Computed values

SiF₄/Si(111):H, with each top-layer Si bonded to a single H, coverage 0.87 per nm², intact by r2SCAN+rVV10 -> net Bader charge of the adsorbate -0.03 e, vacuum energy level shift on adsorption 0.02 eV
Sb_Al in γ-TiAl(110) (Al termination, depth 2.7 Å), indices of the four-atom cell by rev-vdW-DF2 (remark: this method missed its lab check on pure metals) -> substitutional incorporation energy (Sb source: gaseous SbH₃ minus 3/2 H₂, Al sink: crystalline Al) -1.17 eV, segregation energy ΔE_seg referenced to a like site 5.5 Å beneath the surface (negative values favour this site) 0.02 eV
a-Al₂O₃ (7.2 OH/nm²), reaction OH* + HCOOH → O2CH* + H2O, 1.11 nm² cell by ωB97M-V//r2SCAN+rVV10 (remark: not checked against measurements; one patch of a glass that a learned potential made; the slab has a lower form) -> reaction energy from the separated reactants to the adsorbed products -1.30 eV
bare Ag(111), ordered monolayer of the thiol C18H38S (R-SH → RS* + ½ H2, R = octadecyl), 4.63 molecules per nm², 1 per cell by r2SCAN+rVV10 on rev-vdW-DF2 geometries (remark: not checked against measurements) -> work function of the unfunctionalized surface 4.53 eV
the reaction Al(CH2CHCH2)Cl* → Al(CH2CHCH2)* + Cl* on Al/Ni-terminated NiAl(110) by harmonic transition-state theory on RPBE//rev-vdW-DF2 -> log10 of the forward rate coefficient in s⁻¹ at 200 °C 5.8, log10 of the forward rate coefficient in s⁻¹ at 300 °C 7.1, log10 of the forward rate coefficient in s⁻¹ at 400 °C 8.0, log10 of the backward rate constant in site⁻¹ s⁻¹ at 300 °C and unit coverages 11.4
gas-phase protolysis Ru(EtCp)(dmpd) + N2H4 → Ru(NH2NH)(EtCp) + Hdmpd, Hdmpd: 2,4-dimethyl-1,3-pentadiene, dmpd: 2,4-dimethylpentadienyl by r2SCAN-D4//ωB97X-D3(BJ) (remark: the same calculation in ωB97M-V missed its lab check on activation energies; the saddle lies below the separated products) -> 298 K activation enthalpy for the singlet channel measured from the separated-reactant asymptote 48.0 kJ/mol
pristine Ir(111), O atom (bonded to C, and to Ir of the surface; accepting an H bond from O) of intact adsorbed acetylacetone (enol), coverage 0.98 per nm² by r2SCAN ΔSCF on r2SCAN+rVV10 geometries (remark: its lab check passed, but had no case like this) -> EB(O 1s) (EF = 0, calibrated to one experimental line) 530.32 eV
a-HfO₂ (6.7 OH/nm²), reaction [C2H5O]* + HfCl4 → Cl* + [C2H5O]HfCl3 at a full inhibitor layer of ethanol (bound by EtOH + OH* → C2H5O* + H2O; 5.9 per nm²), less one molecule per cell,, 1.19 nm² cell by optB88-vdW//r2SCAN+rVV10 (remark: not checked against measurements; in the adsorbed product the ligand only bridges to the surface; one patch of a glass that a learned potential made) -> reaction energy from the separated reactants to the adsorbed products -1.52 eV
cubic BN, Al replacing B (AlB), neutral, 1e20 defects/cm³ by PBEsol (partly with r2SCAN force constants) + T-matrix and Boltzmann transport (remark: the same calculation in r2SCAN missed its lab check) -> LTC at 300 K with the defect modelled solely by its mass difference ΔM 568 W/m·K, lattice thermal conductivity κL at 300 K including only the force-constant perturbation of the defect 570 W/m·K
SiHN(C(CH₃)(NCH(CH₃)₂))(CH(CH₃)₂)* → iPr-amd* + SiH* on the Ni-terminated δ-Ni₂Si(100) surface (axes b < a < c), iPr-amd: N,N'-diisopropylacetamidinate by r2SCAN+rVV10//rev-vdW-DF2 (remark: the same calculation in rev-vdW-DF2 missed its lab check) -> reaction barrier measured from the adsorbed reactant 1.13 eV
the gas-phase dissociative ionization e⁻ + SiEtCl3 → SiEtCl2⁺ + Cl + 2 e⁻ by r2SCAN-D4//ωB97X-D3(BJ) (remark: not checked against measurements) -> Eth (thermochemical, 0 K) 11.92 eV
Sc3Rh5B2 (P4/mbm), r2SCAN structure by LAK + Boltzmann transport with a constant mean free path (remark: not checked against measurements) -> Δρ⊥/ρ0 (orbital, averaged over three axes, Bλ = 100 T·nm) 3.1 %, Δρ⊥/ρ0 (orbital, averaged over three axes, Bλ = 1000 T·nm) 68 %, orbital Δρ∥/ρ0 averaged over three axes at Bℓ = 100 T·nm 1.7 %, orbital Δρ∥/ρ0 averaged over three axes at Bℓ = 1000 T·nm 38 %
unsaturated bond on a C atom bonded to three Si atoms, close to the interface of SiO₂ on the polar faces of 4H-SiC, model 3, 0.9 Å into the 4H-SiC from interface 2, the C face, (000-1), of 4H-SiC against SiO2 by HSE06 (remark: one site in one model; this method failed its lab check) -> trap energy ET − EV for the 0/-1 transition, with EV of 4H-SiC 1.79 eV
gaseous ScBr3, name: scandium tribromide by B2GP-PLYP-D3(BJ)//ωB97X-D3(BJ) (remark: not checked against measurements) -> vertical IE 10.55 eV, AIE 10.12 eV, vertical electron affinity (VEA) 1.69 eV, AEA 1.95 eV, vertical detachment energy of the anion 2.19 eV
W (Im-3m), jump of one solute Si atom into a neighboring W vacancy, 2.74 Å jump with fractional vector 0.5, 0.5, 0.5 by LAK + a wind-force scattering model (remark: the same calculation in r2SCAN missed its lab check; its sign is often wrong in transition metals) -> K (= Z*w·ρ, j ∥ jump direction, negative along the electron flow) 46 micro-ohm cm
bare TiN(100) compared with a-Si₃N₄ terminated by 4.3 NH₂ and 4.3 NH groups per nm², initial uptake of tricarbonyl(trimethylenemethane)ruthenium after the inhibitor butylamine (100 Pa; a layer with a one-molecule gap in each cell wherever it stays), precursor at 10 Pa by transition-state theory on r2SCAN+rVV10 (no better than guessing on published processes) (remark: this method missed its lab check on sticking probabilities; first steps on ideal surfaces, not a film's selectivity; one patch of a glass that a learned potential made; the limits are for a further step that takes 1 s or no time; the slab has a lower form; this approach missed its lab check on selectivity; uptake on Si3N4 is rough; uptake on TiN(100) is rough) -> lower limit of log10 of the uptake rate on TiN(100) over that on Si₃N₄ at 150 °C -16.5, lower limit of log10 of the uptake rate on TiN(100) over that on Si₃N₄ at 250 °C -15.0, lower limit of log10 of the uptake rate on TiN(100) over that on Si₃N₄ at 350 °C -11.9, upper limit of the common logarithm of the ratio of the uptake rate on the (100) surface of TiN to that on Si₃N₄ at 150 °C -12.4, upper limit of the common logarithm of the ratio of the uptake rate on the (100) surface of TiN to that on Si₃N₄ at 250 °C -9.2, upper limit of the common logarithm of the ratio of the uptake rate on the (100) surface of TiN to that on Si₃N₄ at 350 °C -7.7
SiGe (space group F-43m) doped with 7.3×10²⁰ cm⁻³ Pb occupying 3.12% of the Si sublattice, ordered alloy, periodic array of neutral dopants, at the undoped r2SCAN lattice, no spin-orbit coupling by r2SCAN (remark: not checked against measurements) -> ratio of doped to pristine conduction band velocity where EF would lie with one electron per dopant, corrected for the array's zone folding 1, Bloch spectral weight of the unfolded CB where EF would lie if each dopant donated one electron 93 %, relative Pb weight in conduction-band states at the one-electron-per-dopant filling level 2.0 %, contribution of the replaced host atom to the conduction band before doping, at the Fermi level for one electron per dopant 1.5 %
amorphous InGaZnO4, O atom (bonded to 1 Ga and 2 Zn; 2.74 Å from the defect) at an O vacancy holding one H (charge -1; as H on metal; the missing O was bonded to 1 In, 1 Ga and 1 Zn; nearest metals Ga at 1.8 Å, Zn at 2.1 Å, In at 2.6 Å, Zn at 2.7 Å and Zn at 3.3 Å) by LAK on r2SCAN geometries (remark: such values missed their lab check; a learned potential made the glass; it may ionize in a larger cell; metals trap two of the electrons, and in HSE06 such forms are almost never as stable as charge +1; includes a lasting rearrangement of the glass) -> oxygen-17 quadrupolar coupling C_Q 2.72 MHz
amorphous indium gallium zinc oxide with an atomic ratio of In:Ga:Zn = 1:1:4, O atom (bonded to 4 Zn; 3.12 Å from the defect) at interstitial H (charge -1; as H on metal; nearest metals Zn at 1.7 Å, Zn at 1.8 Å, Zn at 2.4 Å, Zn at 2.6 Å and Zn at 2.6 Å) by r2SCAN (remark: not checked against measurements; a learned potential made the glass; usually not the lowest form at this charge; without the cell's charged background, about 0.2 eV higher per unit of positive charge; with the core hole its sign may differ) -> initial-state O 1s core-level binding energy shift relative to the O average in the defect-free film 0.04 eV, initial-state oxygen 1s core-electron binding energy minus that of the same atom without the defect 0.03 eV
reaction Ru(dmbd)(CO)3* + O* → Ru(CO)3* + CH3C(CH2)C(CH2)(CH3)O* on Ru(0001) precovered with 5.0 O per nm², 1.59 nm² cell, dmbd: 2,3-dimethylbutadiene by optB88-vdW//rev-vdW-DF2 (remark: the same calculation in rev-vdW-DF2 missed its lab check on clean surfaces' barriers; only an estimate, as no saddle converged; the clean surface's cell may differ in width; the clean surface's value is doubtful) -> transition-state energy relative to that on the clean surface, both referenced to the gas phase 2.19 eV
interstitial H atom in the vicinity of the a-HfO₂/a-In₂O₃ interface, 6.8 Å into the amorphous In2O3 from interface 2, bonded to 1 O at charge +1, bonded to 2 In at charge -1 by HSE06 (remark: one site in one model; a metastable level; not converged with the cell's size; its depth differs with its charge; this method missed its lab check) -> thermodynamic transition level ε(0/-1) relative to the valence band maximum of amorphous In₂O₃ 1.77 eV, trap level (0/-1) below EC of a-In₂O₃ 0.27 eV, thermodynamic transition level ε(0/-1) relative to the valence band maximum of amorphous HfO₂ 1.88 eV, trap level (0/-1) below EC of a-HfO₂ 3.68 eV
the reaction SiH3I* → SiH2I* + H* on Si-terminated PtSi(011) (axes b < a < c) by rev-vdW-DF2 -> transition-state Si–H bond length for the bond being broken 1.61 Å, imaginary frequency of the transition state (magnitude, rigid slab) 191 cm⁻¹, total net Bader charge of the adsorbed species in the TS geometry -0.13 e, ZPE correction to the forward barrier -0.06 eV
interstitial fluorine in amorphous indium zinc oxide (In:Zn = 1:1), at a site where it rests at charge -1 as a fluoride ion, with F bonded to In at 2.12 Å, Zn at 2.27 Å, Zn at 2.38 Å, Fermi level at the conduction band minimum, against ½F2 by DD-PBE0 (remark: a learned potential made the glass; not checked against measurements; one site in one model) -> defect formation energy, q = -1 -3.23 eV
fourth transition state in the aqueous cleavage of the Si-O bond of SiF3-OSiF3 (a cluster model of SiO2) by HF2⁻, 3 further explicit waters, etchant at 1 mol/L, associative path; at this point: Si-F forms and H transfer by B3LYP-D4/C-PCM -> internuclear distance of the scissile Si–O bond to the leaving group 1.691 Å, absolute value of the imaginary frequency 73 cm⁻¹, interatomic distance r(Si-F) for the developing bond 2.726 Å, bond angle between the attacking and departing groups 72 °
amorphous indium gallium zinc oxide with an atomic ratio of In:Ga:Zn = 4:2:3, O atom (bonded to 3 In; 3.03 Å from the defect) at interstitial H (charge -1; as H on metal; nearest metals Zn at 1.6 Å, In at 2.1 Å, In at 2.9 Å, In at 3.0 Å and In at 3.1 Å) by r2SCAN (remark: not checked against measurements; a learned potential made the glass; usually not the lowest form at this charge; without the cell's charged background, about 0.2 eV higher per unit of positive charge; with the core hole its sign may differ) -> initial-state O 1s core-level binding energy shift relative to the O average in the defect-free film -0.59 eV, initial-state oxygen 1s core-electron binding energy minus that of the same atom without the defect -0.14 eV
Si vacancy defect on the CrB-type ZrSi(111) surface terminated by both Si and Zr atoms, ideal cut, lowest-energy termination by r2SCAN + transition-state theory with r2SCAN vibrations (remark: this method missed its lab check on pure metals' adatoms; uses lower magnetic states in which it wasn't relaxed) -> base-10 logarithm of the defect diffusion coefficient (cm²/s) across [11̄0] at 300 °C -30.3, log₁₀ δD (surface mass transport, cm³/s, 100 °C, across [11̄0], stoichiometric) -83.0, log₁₀ δD (surface mass transport, cm³/s, 300 °C, across [11̄0], stoichiometric) -56.9, log₁₀ δD (surface mass transport, cm³/s, 400 °C, across [11̄0], stoichiometric) -49.7
Si-substituted ZrO₂ (monoclinic, P21/c) with a Si cation fraction of 3.12%, stress-free, one quasi-random Zr31SiO64 cell by PBEsol -> tr(ε^S)/3 (static, relative) 20.1, smallest principal static relative permittivity, strain-clamped 16.9, median principal value of the static relative permittivity tensor, constant strain 20.6, ε_max^S (static, largest principal value) 22.8
O vacancy with added H near the amorphous SiO₂/amorphous InGaZnO₄ interface (model 2), 3.4 Å into the amorphous InGaZnO4 from interface 2 by TASK (remark: one site in one model; a metastable level in HSE06; the glass itself may hold the carrier; the passivant doesn't stay bonded at the defect; includes a wider rearrangement of the stack; the same calculation in HSE06 missed its lab check) -> thermodynamic transition level ε(+2/+1) relative to the valence band maximum of amorphous InGaZnO₄ 0.92 eV
a free-standing (100) film of 5 cation layers cut from antipolar orthorhombic (Pbca) ZrO2, indexed on a 10.1 × 5.3 × 5.1 Å cell, bare by HSE06 on r2SCAN+rVV10 geometries (remark: not checked against measurements; it may have no barrier to the lower form; only metastable) -> surface energy γ (mean of both faces) 1.81 J/m2, relative energy ΔE referenced to monoclinic P21/c bulk 660.3 meV per cation, vacuum-level difference ΔE_vac between the two sides (absolute value) 0.10 eV
gas-phase reaction Ta(SiMe3)Cl4 → TaCl4 + SiMe3 by a collision-limit estimate on r2SCAN-D4//PBE0-D3(BJ) (remark: not checked against measurements) -> upper bound on log10(k∞/s⁻¹) at 200 °C -1.4, upper bound on log10(k∞/s⁻¹) at 300 °C 2.2, upper bound on log10(k∞/s⁻¹) at 400 °C 4.7
Ga-Zn-O in the amorphous phase (Ga:Zn at. ratio 1:2), Ga atom (neighbours O at 1.82, 1.83, 1.87 and 1.91 Å; nearest metal Zn at 3.02 Å; 5.03 Å from the defect) at an O vacancy (charge +1; the missing O was bonded to 1 Ga and 2 Zn; nearest metals Ga at 1.7 Å, Zn at 1.9 Å, Zn at 2.3 Å, Ga at 3.0 Å and Ga at 3.5 Å) by LAK on r2SCAN geometries (remark: not checked against measurements; a learned potential made the glass; the isotropic part lacks core polarization; this form is never the stable one in HSE06) -> a_iso for ⁶⁹Ga 39.1 MHz, smallest-magnitude principal component of the ⁶⁹Ga HFC tensor 37.2 MHz, ⁶⁹Ga hyperfine tensor eigenvalue of second-largest magnitude 37.3 MHz, principal ⁶⁹Ga hyperfine coupling constant of largest magnitude 42.7 MHz
gas-phase dissociative ionization e⁻ + SiCl2(OtBu) → SiCl(OtBu) + Cl⁺ + 2 e⁻ by B2GP-PLYP-D3(BJ)//ωB97X-D3(BJ) (remark: not checked against measurements) -> Eth (thermochemical, 0 K) 15.62 eV